With r2SCAN+rVV10 with HSE06 band edges, we obtain for H at an interstitial site (H_{i}) in iodosyl sulfate (SI2O6) (space group C2/c) a (-/+) transition level above the valence band of 1.92 eV and a (-/+) transition level below the conduction band of 1.16 eV. Calculations on the (010) surface of chromous orthosilicate (Cr2SiO4) (space group Fddd) (top layer CrO2, then Si, from the bulk band edges) with HSE06 hybrid DFT yield an ionisation energy of 6.73 eV. With r2SCAN+rVV10 with HSE06 band edges, we obtain for Sn vacancy in Cu2CdSnTe3S (space group Cm) a number of unpaired electrons (q = -1) of 1 and a number of unpaired electrons (q = -2) of 2. With r2SCAN meta-GGA, we obtain for Bi2CaO6 (space group P-31m) a calculated Eg^dir of 1.85 eV and a calculated band gap including spin-orbit coupling of 1.65 eV. With HSE06 hybrid DFT, we obtain for an oxygen–silicon divacancy (V_{O}–V_{Si}) in sinoite (disilicon dinitride oxide) (remark: the host may rearrange around v_O–v_Si(+2); a lower state of v_O–v_Si(+2) may be missing; shallow levels aren't counted) a most positive stable charge state of 2 e. With r2SCAN meta-GGA, we obtain for the (10-2) surface of GdSO5H (space group P21/c) (top layer O, then O and H) a calculated surface band gap of 4.19 eV. With r2SCAN+rVV10 with HSE06 band edges, we obtain for a Te vacancy (V_{Te}) in GaCuTeSe (space group Cc) (remark: further charges may be stable) a (0/2+) transition level above the valence band of 0.03 eV, a (0/2+) transition level below the conduction band of 1.33 eV, a (2-/0) transition level above the valence band of 0.88 eV and a (2-/0) transition level below the conduction band of 0.47 eV. With r2SCAN meta-GGA, we obtain for a neutral Ag vacancy in Ag6GeO4(SO4) (space group I41/amd) (site 8e at 0 0.25 0.11, Ag-rich) a defect formation enthalpy ΔHf of 0.80 eV.